W on Hf's site in 1T-HfS2 (P-3m1) was studied in DD-RSH-CAM, where its most positive stable charge state equals 2 e and its lowest stable net charge equals -1 e.
O on As's site in CuAu-I ordered InGaAs2 (P-4m2) (In and Ga in alternate (001) planes (the real alloy is mostly random), charge +1, atom: In with 1 O at 2.22 Å and 3 As at 2.62 to 2.68 Å, 2.2 Å from the defect) was studied in HSE06 ΔSCF on r2SCAN geometries (remark: such values missed their lab check, which had only other elements; one k-point can split like atoms by about 0.3 eV), where its In 3d XPS chemical shift relative to the defect-free host equals 0.56 eV.
Within r2SCAN meta-GGA, Ge:C (Fd-3m, [C] = 8.1×10²⁰ cm⁻³, 1.85% of Ge sites) (periodically repeated neutral dopants, lattice constants fixed at the undoped r2SCAN values, no SOC, L-point conduction band edge) (remark: the same calculation in HSE06 missed its lab check; the band edge that is followed isn't the host's outermost in this method; the doped cell is a semimetal) is found to have a calculated change in Eg with doping (host-like valence edge to host-like conduction edge) of -0.211 eV.
Within HSE06 (relaxed in HSE06), O_i defect in amorphous In-Ga oxide, cation ratio In:Ga = 2:1 (site with a peroxo group for q = 0, binding Ga (1.86 Å) and In (2.17 Å) through one O, and two In (2.22, 2.52 Å) through the other) (remark: a learned potential made the glass; not checked against measurements, and a related check on crystals missed; one site in one model; includes a lasting rearrangement of the glass; a lower form of another sort isn't counted) is found to have an effective electron correlation energy (U) of -1.27 eV.
Zr on Si's site in β-Si3N4 (P63/m) (charge -1, spin 1/2, about Cs symmetry, nucleus: N with 3 Si at 1.73 to 1.76 Å, 3.16 Å from the atom with the most spin) was studied in HSE06 hybrid DFT, where its ¹⁴N Fermi contact hyperfine constant equals 23.5 MHz, its axial part b of the ¹⁴N hyperfine interaction (A∥ = a_iso + 2b) equals 1.26 MHz, its ¹⁴N nuclear quadrupole coupling constant equals -2.16 MHz, its quadrupolar asymmetry parameter ηQ equals 0.26, its spin density integrated over the atom's Voronoi cell equals 0.048 electrons and its s-orbital spin population in the atom's PAW sphere equals 0.007 electrons.
Within scalar-relativistic r2SCAN, an isolated neutral Se–Pb atom pair (lowest state identified, spin-unrestricted SCF) is found to have a net number of unpaired electrons at 1.5 Å of 0.00, a net number of unpaired electrons at 1.6 Å of 0.00, a net number of unpaired electrons at 1.8 Å of 0.00, a net number of unpaired electrons at 2 Å of 0.00 and a net number of unpaired electrons at 2.2 Å of 0.00.
Within r2SCAN+rVV10, the reaction Al-N + H2O → Al-OH + H-N of one molecule with one Al-N bond in Al₃O₃N (amorphous) (at one 1.87 Å bond picked for a low transition state, with the attacked Al bonded to 2 O and 2 N, and the leaving N to 4 Al at angles of 82°, 110° and 156° to the bond, before the molecule comes) (remark: a learned potential made the glass) is found to have an atoms-in-molecules (AIM) charge on the Al undergoing attack of 2.45 e and an AIM charge on the departing nitrogen atom of -2.39 e.
The point defect Hg_Si in 4H-SiC (P6₃mc) (ground-state structure at each charge state q) was studied in r2SCAN meta-GGA (remark: not checked against measurements), where its relaxation volume at charge -1, Fermi level at the top of the valence band equals 11.6 Å^3, its relaxation volume for q = -1, EF at the CBM equals 11.2 Å^3, its dΔE_f/dε for (001) in-plane biaxial strain (positive in tension), q = -1, εF = 0 at the VBM equals -231 meV/%, its rate of change of the formation energy with uniaxial-stress tensile strain along [100], q = -1, Fermi energy at the valence band edge, lowest value over orientations equals -135 meV/% and its max ∂E_form/∂ε for [100] uniaxial stress, tension positive, maximum taken over orientations, charge state q = -1, εF = VBM equals -71 meV/%.
Mo diffusing by the vacancy mechanism in ZrB₂ (P6/mmm) (on the Zr sublattice, in a pair with one Zr vacancy) was studied in r2SCAN meta-GGA (remark: not checked against measurements; may not be converged with the cell's size), where its solute–vacancy binding energy (positive = attractive) equals 0.61 eV.
An O atom (bonded to 1 In and 3 Zn; 3.44 Å from the defect) at an O vacancy holding one H (charge -1; as H on metal; the missing O was bonded to 4 Zn; nearest metals Zn at 1.1 Å, Zn at 1.6 Å, Zn at 2.2 Å, Zn at 3.2 Å and Zn at 3.3 Å) in amorphous In-Ga-Zn oxide (In:Ga:Zn = 1:1:4) was studied in r2SCAN meta-GGA (remark: not checked against measurements; a learned potential made the glass; metals trap two of the electrons, and in HSE06 such forms are almost never as stable as charge +1; includes a lasting rearrangement of the glass; without the cell's charged background, about 0.2 eV higher per unit of positive charge; with the core hole its sign may differ), where its initial-state ΔBE(O 1s) vs. the O mean in the defect-free film equals 0.28 eV and its change in the atom's initial-state O 1s binding energy on introducing the defect equals -0.18 eV.
Within ωB97X-D3(BJ), the TS for the gas-phase reaction of SiCl₃(CH₂CH₂CH₃) with Si(CH₃)(OSiH₃)₃ to give SiCl₂(CH₃)(CH₂CH₂CH₃) and SiCl(OSiH₃)₃ (singlet path; second reactant: a molecular model of a methyl; surface modeled: a low-k organosilicate) is found to have a Si-Cl distance (breaking bond) of 2.51 Å, a breaking-bond Si-Cl MBO of 0.51, a Si-C distance (breaking bond) of 2.07 Å, a breaking-bond Si-C MBO of 0.60, a distance between the Si and C atoms of the bond being made of 2.02 Å and a BO_Mayer(Si–C) of the forming bond of 0.75.
Within DD-PBE0, substitutional N at the O site in amorphous InGaZnO₄ (O site originally coordinated by Ga (1.92 Å) and three Zn (1.94, 1.99 and 2.06 Å)) (remark: a learned potential made the glass; not checked against measurements, and a related check on crystals missed; a single hole may be bound too weakly; one site in one model) is found to have a (+1/0) defect level below the bottom of the conduction band of 1.40 eV, a (0/−1) defect level below the bottom of the conduction band of 1.81 eV, a (+1/0) defect level above the top of the valence band of 2.02 eV and a (0/−1) defect level above the top of the valence band of 1.62 eV.